Calculated properties

## the aqueous cleavage of the Si-Si bond of SiH2(OH)-SiH2BH3⁻ (a cluster model of boron-doped silicon) by F⁻, 3 further explicit waters, etchant at 1 mol/L, associative path
r2SCAN-D4/SMD//B3LYP-D4 results
remark: this method missed its lab check; continuum solvation is poor at so high a charge
Gibbs energy change ΔG for forming the prereaction complex from the separated reactants at 25 °C: 22.3 kJ mol⁻¹
Gibbs free energy change at 25 °C from the separated reactants to transition state 1 (Si-F bond-forming step): 65.2 kJ mol⁻¹
G_rel of the intermediate (adduct, 25 °C, separated reactants as reference): 53.7 kJ mol⁻¹
relative Gibbs energy of TS2 at 25 °C (Si-Si bond cleavage and 2 H transfers, separated reactants = 0): 115.2 kJ mol⁻¹
Gibbs free energy of the product complex relative to the separated reactants at 25 °C: -65.7 kJ mol⁻¹

## the aqueous cleavage of the Si-H bond of SiH(SiH3)2-H (a cluster model of silicon) by water, 2 further explicit waters, in pure water, direct path with no adduct
r2SCAN-D4/SMD//B3LYP-D4 results
remark: this method missed its lab check
Gibbs energy change ΔG for forming the prereaction complex from the separated reactants at 25 °C: 25.2 kJ mol⁻¹
free energy change at 25 °C from the separate reactants to the transition state for Si-O bond making, Si-H bond breaking and 3 H transfers: 119.9 kJ mol⁻¹
Gibbs free energy of the product complex relative to the separated reactants at 25 °C: -32.0 kJ mol⁻¹

## aqueous cleavage of the Si-O bond of Si(OH)2-O in the ring Si(OH)2O(SiH2O)4 (a cluster model of SiO2) by water, microsolvated by 3 additional waters, in pure water, associative channel
LC-ωPBE-D3(BJ)/SMD//B3LYP-D4 results
remark: this method missed its lab check
Gibbs energy change ΔG for forming the prereaction complex from the separated reactants at 25 °C: 8.3 kJ mol⁻¹
Gibbs free energy change at 25 °C from the separated reactants to transition state 1 (Si-O bond-forming step): 51.8 kJ mol⁻¹
Gibbs energy change from the separated reactants to the first intermediate (adduct) at 25 °C: 48.4 kJ mol⁻¹
Gibbs free energy change from the separated reactants to the second intermediate, an adduct, at 25 °C: 78.3 kJ mol⁻¹
free energy of adduct intermediate IM3 with respect to the isolated reactants at 25 °C: 71.5 kJ mol⁻¹
Gibbs free energy of the product complex relative to the separated reactants at 25 °C: 23.4 kJ mol⁻¹

## W-O cleavage by aqueous HO2⁻ (O-O bond preserved) in a WO2(OH)-OWO2OH cluster representing WO3, 3 additional explicit water molecules, 1 M etchant, pathway in which the metal first binds the incoming group
ωB97M-V/SMD//B3LYP-D4 results
remark: this method missed its lab check; includes the metal's uptake of water; the metal may hold too few waters; forms with a further bridge, which can be much lower, were left out
Gibbs energy change ΔG for forming the prereaction complex from the separated reactants at 25 °C: -82.9 kJ mol⁻¹
Gibbs free energy at 25 °C of intermediate Int1 (after the metal binds a new ligand other than water, before bond cleavage) referenced to the infinitely separated reactants: -84.0 kJ mol⁻¹
Gibbs energy of the 2nd intermediate with respect to the infinitely separated reactants at 25 °C (bond retained, new group other than water coordinated to the metal): -78.0 kJ mol⁻¹
Gibbs free energy of the product complex relative to the separated reactants at 25 °C: -57.2 kJ mol⁻¹

## H2SO4-promoted aqueous-phase hydrolysis of the Si-O linkage in the Si(OH)3-OSiH3 cluster representing SiO2, with 3 extra water molecules treated explicitly, 1 mol L⁻¹ preassembled etchant, via an associative pathway
ωB97M-V/SMD//B3LYP-D4 results
remark: this method missed its lab check
Gibbs energy change ΔG for forming the prereaction complex from the separated reactants at 25 °C: 16.9 kJ mol⁻¹
relative Gibbs energy of TS1 (Si-O bond forming and H transfer, 25 °C, separated reactants taken as zero): 67.3 kJ mol⁻¹
Gibbs energy change from the separated reactants to the first intermediate (adduct) at 25 °C: 62.3 kJ mol⁻¹
Gibbs free energy change from the separated reactants to the second intermediate, an adduct, at 25 °C: 72.7 kJ mol⁻¹
Gibbs free energy of the product complex relative to the separated reactants at 25 °C: 36.4 kJ mol⁻¹

## Si–N bond rupture upon HF attack on the silicon nitride model compound Si(OH)3-NH2 in aqueous media, associative pathway, 3 additional explicit waters, etchant concentration 1 mol/L
r2SCAN-D4/SMD//B3LYP-D4 results
remark: this method missed its lab check
Gibbs energy change ΔG for forming the prereaction complex from the separated reactants at 25 °C: -10.4 kJ mol⁻¹
Gibbs free energy change at 25 °C from the separated reactants to transition state 1 (Si-F bond-forming step): -1.0 kJ mol⁻¹
G_rel of the intermediate (adduct, 25 °C, separated reactants as reference): -47.8 kJ mol⁻¹
ΔG of TS2 vs. separated reactants (Si–N cleavage, 25 °C): -30.1 kJ mol⁻¹
Gibbs free energy of the product complex relative to the separated reactants at 25 °C: -59.8 kJ mol⁻¹

## hydrolysis of the Si–O bond in Si(OH)3-OAl(OH)2(H2O) (aluminum silicate cluster model) by water in aqueous solution, microsolvated by 3 additional waters, in pure water, associative channel
ωB97M-V/SMD//B3LYP-D4 results
remark: this method missed its lab check; includes the metal's uptake of water; the metal may hold too few waters; forms with a further bridge, which can be much lower, were left out
Gibbs energy change ΔG for forming the prereaction complex from the separated reactants at 25 °C: -17.5 kJ mol⁻¹
relative Gibbs energy of TS1 (Si-O bond forming and H transfer, 25 °C, separated reactants taken as zero): 53.3 kJ mol⁻¹
Gibbs energy change from the separated reactants to the first intermediate (adduct) at 25 °C: 50.8 kJ mol⁻¹
Gibbs energy ΔG at 25 °C of transition state 2 (2 hydrogen transfers) referenced to infinitely separated reactants: 65.8 kJ mol⁻¹
Gibbs free energy change from the separated reactants to the second intermediate, an adduct, at 25 °C: 43.8 kJ mol⁻¹
G(TS3, Si-O breaking) − ΣG(isolated reactants) at 25 °C: 46.8 kJ mol⁻¹

## aqueous cleavage of the Si-O bond of Si(CH3)3-OSi(CH3)2(OSi(CH3)3) by acid hydrolysis with H3O⁺, direct reaction in 1 M etchant without forming an adduct, 3 extra explicit solvent waters
r2SCAN-D4/SMD//B3LYP-D4 results
remark: this method missed its lab check; probably too high, as the hydronium must stay beside the bond
Gibbs energy change ΔG for forming the prereaction complex from the separated reactants at 25 °C: 20.5 kJ mol⁻¹
Gibbs energy of the transition state relative to the separated reactants (Si-O forms and Si-O breaks, 25 °C): 94.7 kJ/mol
Gibbs free energy of the product complex relative to the separated reactants at 25 °C: 32.4 kJ mol⁻¹

## breaking of the silicon-silicon bond in SiH2(OH)-SiH2OH (a molecular model of silicon) by the HF2⁻ ion in water, associative pathway, 3 additional explicit waters, etchant concentration 1 mol/L
ωB97M-V/C-PCM//B3LYP-D4 results
remark: this method missed its lab check
Gibbs energy change ΔG for forming the prereaction complex from the separated reactants at 25 °C: 10.4 kJ mol⁻¹
Gibbs activation energy ΔG‡ of TS1 measured from the separate reactants (2 H transfers with formation of the Si-F bond, 25 °C): 45.2 kJ mol⁻¹
Gibbs energy change from the separated reactants to the first intermediate (adduct) at 25 °C: 21.2 kJ mol⁻¹
G_rel of the second TS (Si–Si bond rupture, 25 °C, zero at the isolated reactants): 63.2 kJ mol⁻¹
relative free energy of the bond-cleaved second intermediate bearing a new group on its center (25 °C, sum of isolated reactants set to zero): 45.6 kJ mol⁻¹
Gibbs free energy of the product complex relative to the separated reactants at 25 °C: -136.3 kJ mol⁻¹

## the aqueous cleavage of the Si-C bond of Si(OH)2F-CH2SiH3 (a cluster model of SiC or SiCO) by acid hydrolysis with H3O⁺, 3 further explicit waters, etchant at 1 mol/L, direct path with no adduct
DLPNO-CCSD(T)/CBS//B3LYP-D4 plus ωB97M-V/SMD solvation results
remark: this method missed its lab check; probably too high, as the hydronium must stay beside the bond
Gibbs energy change ΔG for forming the prereaction complex from the separated reactants at 25 °C: 34.9 kJ mol⁻¹
relative Gibbs free energy of transition state 1 (H transfer, 25 °C, separated reactants = 0): 178.1 kJ mol⁻¹
Gibbs free energy of the intermediate (bond intact) relative to the separated reactants at 25 °C: 166.4 kJ mol⁻¹
Gibbs free energy of the product complex relative to the separated reactants at 25 °C: -29.3 kJ mol⁻¹

## the aqueous cleavage of the Si-O bond of SiF3-OSi(CH3)3 (a cluster model of a silylated oxide or low-k film) by HF2⁻, 3 further explicit waters, etchant at 1 mol/L, associative path
ωB97M-V/C-PCM//B3LYP-D4 results
remark: this method missed its lab check
Gibbs energy change ΔG for forming the prereaction complex from the separated reactants at 25 °C: 40.1 kJ mol⁻¹
Gibbs energy change from the separated reactants to the first intermediate (adduct) at 25 °C: -7.6 kJ mol⁻¹
relative Gibbs energy of TS2 at 25 °C (forming Si–F bond, 4 H transfers, separated reactants = 0): 22.4 kJ mol⁻¹
Gibbs free energy change from the separated reactants to the second intermediate, an adduct, at 25 °C: -25.5 kJ mol⁻¹
G(TS3, Si-O breaking) − ΣG(isolated reactants) at 25 °C: -0.4 kJ mol⁻¹
Gibbs free energy of the product complex relative to the separated reactants at 25 °C: -23.4 kJ mol⁻¹

## the aqueous cleavage of the Si-C bond of SiF3-CH3 (a cluster model of a low-k organosilicate) by water, 2 further explicit waters, in pure water, associative path
ωB97M-V/SMD//B3LYP-D4 results
remark: this method missed its lab check
Gibbs energy change ΔG for forming the prereaction complex from the separated reactants at 25 °C: 25.6 kJ mol⁻¹
Gibbs free energy change at 25 °C from the separated reactants to transition state 1 (Si-O bond-forming step): 30.6 kJ mol⁻¹
Gibbs energy change from the separated reactants to the first intermediate (adduct) at 25 °C: 25.8 kJ mol⁻¹
relative Gibbs energy of TS2 (hydrogen transfer, 25 °C, separated reactants as zero): 49.8 kJ mol⁻¹
Gibbs free energy change from the separated reactants to the second intermediate, an adduct, at 25 °C: 46.2 kJ mol⁻¹
Gibbs energy of the third transition state relative to the separated reactants (Si-C breaks and 2 H transfers, 25 °C): 157.6 kJ/mol

## wet-chemical scission of the organosilicate low-k model compound Si(CH3)3–OSiH3 at its Si–O bond by HF combined with H3PO4 in aqueous medium, microsolvated by 3 additional H2O, c(preassociated etchant) = 1 mol/L, direct path without an adduct
PBE0-D3(BJ)/SMD//B3LYP-D4 results
remark: this method missed its lab check
Gibbs energy change ΔG for forming the prereaction complex from the separated reactants at 25 °C: 21.0 kJ mol⁻¹
transition-state free energy at 25 °C for silicon–fluorine bond formation, silicon–oxygen bond cleavage and 4 hydrogen transfers, referenced to infinitely separated reactants: 100.1 kJ mol⁻¹
Gibbs free energy of the product complex relative to the separated reactants at 25 °C: 22.6 kJ mol⁻¹

## Zr–O bond cleavage in Zr(OH)3-OZr(OH)3 (a cluster model of ZrO2) by H2PO4⁻ in aqueous solution, 3 additional explicit water molecules, 1 M etchant, pathway in which the metal first binds the incoming group
ωB97M-V/SMD//B3LYP-D4 results
remark: this method missed its lab check; includes the metal's uptake of water; the metal may hold too few waters; forms with a further bridge, which can be much lower, were left out
Gibbs energy change ΔG for forming the prereaction complex from the separated reactants at 25 °C: -63.2 kJ mol⁻¹
Gibbs free energy change at 25 °C from the separated reactants to transition state 1 (Zr-O bond-forming step): -34.6 kJ mol⁻¹
Gibbs free energy at 25 °C of intermediate Int1 (after the metal binds a new ligand other than water, before bond cleavage) referenced to the infinitely separated reactants: -109.1 kJ mol⁻¹
relative Gibbs energy of TS2 (hydrogen transfer, 25 °C, separated reactants as zero): -70.4 kJ mol⁻¹
Gibbs energy of the 2nd intermediate with respect to the infinitely separated reactants at 25 °C (bond retained, new group other than water coordinated to the metal): -102.0 kJ mol⁻¹
free energy of the Zr–O bond-forming transition state TS3 relative to the isolated reactants at 25 °C: -99.5 kJ mol⁻¹

## aqueous cleavage of the Si-O bond of Si(OPO(OH)2)(OSiH3)2-OSiH3 (a cluster model of SiO2) by OH⁻, associative pathway, 3 additional explicit waters, etchant concentration 1 mol/L
ωB97M-V/C-PCM//B3LYP-D4 results
remark: this method missed its lab check
Gibbs energy change ΔG for forming the prereaction complex from the separated reactants at 25 °C: -82.4 kJ mol⁻¹
relative Gibbs energy of TS1 (Si-O bond forming and H transfer, 25 °C, separated reactants taken as zero): -56.0 kJ mol⁻¹
G_rel of the intermediate (adduct, 25 °C, separated reactants as reference): -68.3 kJ mol⁻¹
ΔG(TS2, Si–O cleavage + H transfer) vs. separated reactants at 25 °C: -43.0 kJ mol⁻¹
Gibbs free energy of the product complex relative to the separated reactants at 25 °C: -83.6 kJ mol⁻¹

## Si–N bond scission by aqueous HF/CH3COOH in the SiN_x model cluster Si(NHSiH3)2(OH)-NHSiH3, with 3 extra water molecules treated explicitly, 1 mol L⁻¹ preassembled etchant, via an associative pathway
ωB97M-V/SMD//B3LYP-D4 results
remark: this method missed its lab check
Gibbs energy change ΔG for forming the prereaction complex from the separated reactants at 25 °C: 22.8 kJ mol⁻¹
Gibbs free energy change at 25 °C from the separated reactants to transition state 1 (Si-F bond-forming step): 32.2 kJ mol⁻¹
G_rel of the intermediate (adduct, 25 °C, separated reactants as reference): -11.3 kJ mol⁻¹
ΔG of TS2 vs. separated reactants (Si–N cleavage, 25 °C): -9.5 kJ mol⁻¹
Gibbs free energy of the product complex relative to the separated reactants at 25 °C: -27.3 kJ mol⁻¹

## the aqueous cleavage of the Sn-O bond of Sn(OH)3-OSn(OH)2CH3 (a cluster model of a tin-oxo resist) by HF with H3O⁺, 3 further explicit waters, etchant at 1 mol/L, its parts already together, a path on which the metal first binds the new group
PBE0-D3(BJ)/SMD//B3LYP-D4 results
remark: this method missed its lab check; includes the metal's uptake of water; the metal may hold too few waters; forms with a further bridge, which can be much lower, were left out
Gibbs energy change ΔG for forming the prereaction complex from the separated reactants at 25 °C: -76.7 kJ mol⁻¹
Gibbs free energy change at 25 °C from the separated reactants to transition state 1 (Sn-F bond-forming step): -34.9 kJ mol⁻¹
Gibbs free energy at 25 °C of intermediate Int1 (after the metal binds a new ligand other than water, before bond cleavage) referenced to the infinitely separated reactants: -87.8 kJ mol⁻¹
Gibbs energy ΔG at 25 °C of transition state 2 (2 hydrogen transfers) referenced to infinitely separated reactants: -74.3 kJ mol⁻¹
Gibbs energy of the 2nd intermediate with respect to the infinitely separated reactants at 25 °C (bond retained, new group other than water coordinated to the metal): -96.0 kJ mol⁻¹
G(TS3, Sn-O breaking) − ΣG(isolated reactants) at 25 °C: -63.8 kJ mol⁻¹

## Si–O bond cleavage in SiF3-OGe(OH)3 (a cluster model of SiGe oxide) by HF and H3O⁺ in aqueous solution, with 3 extra water molecules treated explicitly, 1 mol L⁻¹ preassembled etchant, via an associative pathway
LC-ωPBE-D3(BJ)/SMD//B3LYP-D4 results
remark: this method missed its lab check
Gibbs energy change ΔG for forming the prereaction complex from the separated reactants at 25 °C: 21.4 kJ mol⁻¹
relative Gibbs energy of TS1 (Si-F bond forming and H transfer, 25 °C, separated reactants taken as zero): 42.4 kJ mol⁻¹
Gibbs energy change from the separated reactants to the first intermediate (adduct) at 25 °C: 16.7 kJ mol⁻¹
G(TS2) − ΣG(isolated reactants) for the Si–O bond-forming step at 25 °C: 37.9 kJ mol⁻¹
Gibbs free energy change from the separated reactants to the second intermediate, an adduct, at 25 °C: 33.9 kJ mol⁻¹
free energy of adduct intermediate IM3 with respect to the isolated reactants at 25 °C: 20.3 kJ mol⁻¹

## hydrolysis of the Si–O bond in Si(OH)3-OSn(OH)3 (tin silicate cluster model) by water in aqueous solution, microsolvated by 3 additional waters, in pure water, associative channel
PBE0-D3(BJ)/SMD//B3LYP-D4 results
remark: this method missed its lab check; includes the metal's uptake of water; the metal may hold too few waters; forms with a further bridge, which can be much lower, were left out
Gibbs energy change ΔG for forming the prereaction complex from the separated reactants at 25 °C: -33.1 kJ mol⁻¹
relative Gibbs energy of TS1 (Si-O bond forming and H transfer, 25 °C, separated reactants taken as zero): 33.6 kJ mol⁻¹
G_rel of the intermediate (adduct, 25 °C, separated reactants as reference): 13.3 kJ mol⁻¹
ΔG of TS2 vs. separated reactants (Si–O cleavage, 25 °C): 22.5 kJ mol⁻¹
Gibbs free energy of the product complex relative to the separated reactants at 25 °C: -22.0 kJ mol⁻¹

## aqueous cleavage of the Ga-O bond of [Ga(OH)3-OSi(OH)3]⁻ (a cluster model of a silicate of Ga) by HF with H3O⁺, 1 M pre-complexed etchant, +3 explicit H2O, new metal-ligand bond forms first
PBE0-D3(BJ)/SMD//B3LYP-D4 results
remark: this method missed its lab check; includes the metal's uptake of water; the metal may hold too few waters; forms with a further bridge, which can be much lower, were left out
Gibbs energy change ΔG for forming the prereaction complex from the separated reactants at 25 °C: -48.5 kJ mol⁻¹
Gibbs free energy change at 25 °C from the separated reactants to transition state 1 (Ga-F bond-forming step): -18.2 kJ mol⁻¹
Gibbs free energy at 25 °C of intermediate Int1 (after the metal binds a new ligand other than water, before bond cleavage) referenced to the infinitely separated reactants: -53.3 kJ mol⁻¹
relative Gibbs energy of TS2 (hydrogen transfer, 25 °C, separated reactants as zero): -44.5 kJ mol⁻¹
Gibbs energy of the 2nd intermediate with respect to the infinitely separated reactants at 25 °C (bond retained, new group other than water coordinated to the metal): -43.3 kJ mol⁻¹
G(TS3, Ga-O breaking) − ΣG(isolated reactants) at 25 °C: -28.8 kJ mol⁻¹

## aqueous cleavage of the Si-O bond of Si(CH2Cl)(OH)2-OSiH3 (a cluster model of a low-k film or a silane's monolayer) by OH⁻, associative pathway, 3 additional explicit waters, etchant concentration 1 mol/L
r2SCAN-D4/SMD//B3LYP-D4 results
remark: this method missed its lab check
Gibbs energy change ΔG for forming the prereaction complex from the separated reactants at 25 °C: -18.5 kJ mol⁻¹
relative Gibbs energy of TS1 (Si-O bond forming and H transfer, 25 °C, separated reactants taken as zero): 36.6 kJ mol⁻¹
G_rel of the intermediate (adduct, 25 °C, separated reactants as reference): 5.8 kJ mol⁻¹
ΔG of TS2 vs. separated reactants (Si–O cleavage, 25 °C): 27.5 kJ mol⁻¹
Gibbs free energy of the product complex relative to the separated reactants at 25 °C: -25.4 kJ mol⁻¹

## the aqueous cleavage of the Ge-H bond of GeH(GeH3)2-H (a cluster model of germanium) by H2F3⁻, 3 further explicit waters, etchant at 1 mol/L, direct path with no adduct
PBE0-D3(BJ)/SMD//B3LYP-D4 results
remark: this method missed its lab check
Gibbs energy change ΔG for forming the prereaction complex from the separated reactants at 25 °C: 29.4 kJ mol⁻¹
ΔG‡ vs. separated reactants (Ge–F formation, Ge–H cleavage, H transfer, 25 °C): 135.9 kJ mol⁻¹
Gibbs free energy of the product complex relative to the separated reactants at 25 °C: 36.2 kJ mol⁻¹

## breaking of the Si–H bond in SiHF2-H by aqueous HF2⁻, associative pathway, 3 additional explicit waters, etchant concentration 1 mol/L
ωB97M-V/SMD//B3LYP-D4 results
remark: this method missed its lab check
Gibbs energy change ΔG for forming the prereaction complex from the separated reactants at 25 °C: 27.5 kJ mol⁻¹
Gibbs energy change from the separated reactants to the first intermediate (adduct) at 25 °C: -9.4 kJ mol⁻¹
Gibbs free energy change from the separated reactants to the second intermediate, an adduct, at 25 °C: 20.8 kJ mol⁻¹
Gibbs energy of the third transition state relative to the separated reactants (Si-H breaks and H transfer, 25 °C): 31.2 kJ/mol
Gibbs free energy of the product complex relative to the separated reactants at 25 °C: -121.6 kJ mol⁻¹

## aqueous cleavage of the Si-O bond of Si(OH)2-O in the ring Si(OH)2O(Si(OH)2O)2 (a cluster model of strained SiO2) by H3PO4, associative pathway, 3 additional explicit waters, etchant concentration 1 mol/L
ωB97M-V/SMD//B3LYP-D4 results
remark: this method missed its lab check
Gibbs energy change ΔG for forming the prereaction complex from the separated reactants at 25 °C: 5.7 kJ mol⁻¹
relative Gibbs energy of TS1 (Si-O bond forming and H transfer, 25 °C, separated reactants taken as zero): 70.0 kJ mol⁻¹
G_rel of the intermediate (adduct, 25 °C, separated reactants as reference): 47.8 kJ mol⁻¹
ΔG(separated reactants → TS2) for Si–O bond cleavage with 3 transfers of H at 25 °C: 75.4 kJ mol⁻¹
Gibbs free energy of the product complex relative to the separated reactants at 25 °C: 26.2 kJ mol⁻¹